According to r2SCAN on HSE06 geometries, Ta on Hf's site next to Y on Hf's site in HfO2 [Pca21] (charge -1, spin 1/2, about C1 symmetry, nucleus: Hf with 7 O at 2.03 to 2.24 Å, 3.39 Å from the atom with the most spin) (remark: the electron may be partly the host's own) has an atomic spin population (Voronoi partitioning) of 0.009 electrons.
According to DD-PBE0 on HSE06 geometries, the C_Si-Ti_Si associate in 4H-SiC (4H polytype, charge -1, spin 1/2, on the quasi-cubic site of Si and the quasi-cubic site of Si, about C1 symmetry, nucleus: Si with 4 C at 1.83 to 1.90 Å, 3.03 Å from the atom with the most spin) has an atomic spin population (Voronoi partitioning) of 0.011 electrons.
At the PBEsol on HSE06 geometries level, the In_Si-Te_Si associate in diamond cubic Si (charge 0, spin 1/2, about C3v symmetry, nucleus: Si with 4 Si at 2.35 to 2.36 Å, 3.63 Å from the atom with the most spin, mean of 6 alike) (remark: the cell is far too small for this state) shows an atomic spin population (Voronoi partitioning) of 0.011 electrons.
At the DFT-HSE06 level, Mg on Si's site next to Mg on Si's site in α-quartz SiO2 [P3221] (charge -1, spin 1/2, about C1 symmetry, nucleus: Si with 4 O at 1.60 to 1.61 Å, 6.6 Å from the atom with the most spin) shows an atomic spin population (Voronoi partitioning) of 0.000 electrons.
According to PBEsol on HSE06 geometries, interstitial Au in wurtzite GaN [P63mc] (charge 0, spin 1/2, about C1 symmetry, nucleus: Au with 2 N at 1.99 to 2.04 Å and 5 Ga at 2.29 to 2.69 Å, part of the defect, 2.29 Å from the atom with the most spin) has an atomic spin population (Voronoi partitioning) of 0.015 electrons.
According to DFT-HSE06, the N_O-N_O associate in hexagonal La2O3 [P-3m1, No. 164] (charge +2, spin 1, on the O site with 6 La at a mean 2.73 Å and the O site with 4 La at a mean 2.39 Å, about Cs symmetry, nucleus: La with 6 O at 2.31 to 2.86 Å and 1 N at 2.70 Å, 2.7 Å from the atom with the most spin, mean of 2 alike) has an atomic spin population (Voronoi partitioning) of 0.033 electrons, a net s-electron spin within the atom's projector augmented-wave sphere of 0.002 electrons, a p-projected spin magnetization within the atom's PAW sphere of 0.006 electrons, a d-orbital spin population in the atom's PAW sphere of 0.010 electrons and a f-electron spin density integrated over the atomic PAW sphere of 0.006 electrons.
According to PBEsol on HSE06 geometries, Hf on Zr's site next to N on O's site in monoclinic ZrO2 [P21/c] (charge +2, spin 1/2, on the O site with 3 Zr at a mean 2.09 Å, about C1 symmetry, nucleus: Hf with 6 O at 2.06 to 2.25 Å and 1 N at 2.24 Å, part of the defect, 2.24 Å from the atom with the most spin) has an atomic spin population (Voronoi partitioning) of -0.002 electrons.
According to PBEsol on HSE06 geometries, the Ga_Zn-Li_Zn associate in InGaZnO4 [P2/m, No. 10] (Ga and Zn ordered in rows, charge +1, spin 1/2, about C1 symmetry, nucleus: Ga with 5 O at 1.87 to 2.12 Å, 1.92 Å from the atom with the most spin) has an atomic spin population (Voronoi partitioning) of -0.007 electrons.
According to DFT-HSE06, the Si_N-Ti_Si associate in beta-Si3N4 (charge 0, spin 1/2, on the N site with 3 Si at a mean 1.73 Å, about Cs symmetry, nucleus: Si with 3 N at 1.73 to 1.82 Å and 1 Ti at 2.32 Å, 2.32 Å from the atom with the most spin) has an atomic spin population (Voronoi partitioning) of 0.023 electrons, a net s-electron spin within the atom's projector augmented-wave sphere of -0.007 electrons, a p-projected spin magnetization within the atom's PAW sphere of -0.004 electrons and a d-orbital spin population in the atom's PAW sphere of 0.008 electrons.
At the DD-PBE0 on HSE06 geometries level, F on O's site next to F on O's site in ZrSiO4 [I41/amd] (charge +1, spin 1/2, about C2 symmetry, nucleus: Si with 4 O at 1.61 to 1.63 Å, 3.6 Å from the atom with the most spin, mean of 2 alike) (remark: this charge is never the stable one) shows an atomic spin population (Voronoi partitioning) of 0.005 electrons.
At the DD-PBE0 on HSE06 geometries level, the In_Sn-Sb_Sn associate in cassiterite (SnO2) (charge +1, spin 1/2, about Cs symmetry, nucleus: Sn with 6 O at 1.99 to 2.15 Å, 2.15 Å from the atom with the most spin) shows an atomic spin population (Voronoi partitioning) of -0.006 electrons.
According to PBEsol on HSE06 geometries, Hg_Si in zinc-blende Si0.5Ge0.5 (an ordered alloy, charge -1, spin 1/2, about Cs symmetry, nucleus: Ge with 4 Si at 2.39 to 2.40 Å, 3.82 Å from the atom with the most spin) (remark: sensitive to the k-mesh) has an atomic spin population (Voronoi partitioning) of 0.025 electrons.
At the DD-PBE0 on HSE06 geometries level, Mn_Hf in HfSiO4 [I41/amd, No. 141] (charge -1, spin 2, about C2v symmetry, nucleus: Mn with 6 O at 1.97 to 2.22 Å, part of the defect and with the most spin) shows an atomic spin population (Voronoi partitioning) of 3.834 electrons.
According to DD-PBE0 on HSE06 geometries, Ru_Ti in tetragonal SrTiO3 [I4/mcm, No. 140] (charge +1, spin 3/2, about C1 symmetry, nucleus: Ru with 6 O at 1.90 to 1.96 Å, part of the defect and with the most spin) (remark: some of the distortion may be the host's own) has an atomic spin population (Voronoi partitioning) of 1.959 electrons.
According to r2SCAN on HSE06 geometries, the Si_Ga-H_i associate in zinc-blende GaP [F-43m, No. 216] (charge +1, spin 1/2, about C3v symmetry, nucleus: P with 1 Si at 2.24 Å and 3 Ga at 2.38 to 2.41 Å, 4.31 Å from the atom with the most spin, mean of 3 alike) (remark: this charge is never the stable one) has an atomic spin population (Voronoi partitioning) of 0.021 electrons.
According to DD-PBE0 on HSE06 geometries, the F_O-Y_Hf associate in ordered Hf0.5Zr0.5O2 [Pc, No. 7] (polar orthorhombic phase, Hf and Zr in alternate (001) planes, charge +1, spin 1/2, on the O site with 2 Hf and 1 Zr at a mean 2.11 Å, about C1 symmetry, nucleus: Hf with 7 O at 2.00 to 2.25 Å, 3.13 Å from the atom with the most spin) (remark: a lower, rearranged state exists) has an atomic spin population (Voronoi partitioning) of -0.006 electrons.
According to PBEsol on HSE06 geometries, Au_In in zinc-blende InP [F-43m, No. 216] (charge +1, spin 3/2, about Td symmetry, nucleus: P with 4 In at 2.56 Å, 10.54 Å from the atom with the most spin, mean of 12 alike) (remark: the ground state is unsure; a mean over unlike nuclei or directions; not a gapped ground state in this method) has an atomic spin population (Voronoi partitioning) of 0.013 electrons.
At the DFT-HSE06 level, Fe_i in cubic GaAs (charge +2, spin 2, about C3v symmetry, nucleus: Ga with 4 As at 2.44 to 2.51 Å, 5.12 Å from the atom with the most spin) shows an atomic spin population (Voronoi partitioning) of -0.006 electrons, a net s-electron spin within the atom's projector augmented-wave sphere of -0.002 electrons, a p-projected spin magnetization within the atom's PAW sphere of -0.006 electrons and a d-orbital spin population in the atom's PAW sphere of 0.001 electrons.
According to r2SCAN on HSE06 geometries, Mg on C's site next to O on C's site in C [Fd-3m] (charge -1, spin 1/2, about Cs symmetry, nucleus: C with 3 C at 1.48 to 1.50 Å and 1 Mg at 2.55 Å, with the most spin) has an atomic spin population (Voronoi partitioning) of 0.660 electrons.
At the DD-PBE0 on HSE06 geometries level, vanadium at the silicon position in sinoite (Si2N2O) (charge -2, spin 3/2, about C1 symmetry, nucleus: Si with 1 O at 1.64 Å and 3 N at 1.65 to 1.75 Å, 3.1 Å from the atom with the most spin) shows an atomic spin population (Voronoi partitioning) of 0.008 electrons.